r2SCAN run on TaCr2 (Fd-3m), (331) surface, no spin finished: γ_surf = 3.67 J m-2
r2SCAN+rVV10 run on Tl2ThTe3 (Fddd), (111) surface finished: γ_surf = 0.42 J m-2
r2SCAN run on (001)-oriented Zr5Ge3Te surface (Aea2) finished: γ_surf = 0.96 J m-2
r2SCAN+rVV10 run on (010)-oriented Cs2Hg2I4Br2·H2O surface (Pc) finished: γ_surf = 0.17 J m-2